First-principles data

- Ir4Ge3Sb6Se3 (02-21) (R-3): DFT-r2SCAN (remark: on (02−21), next to Ir, at a higher saddle than the lowest, with the bond at 1.06 Å) E_TS(H2 dissociation, r²SCAN) -0.68 eV